Calculated properties

compound	space group	system	method	remark	total energy with respect to the Fmmm-ordered phase [meV per atom]
orthorhombic NiNb2	Cmmm, #65	Cmmm-ordered	LDA	doubtful: it includes the strain energy of another functional's geometry	93.39